First-principles data

At the PBE+D3(BJ) level, ZrSnS₃Se [No. 156] shows a formation energy of -1.04 eV per atom.
At the SevenNet-l3i5 (machine-learned potential) level, Th3Ge2 [P4/mbm] shows a formation energy of -0.70 eV per atom.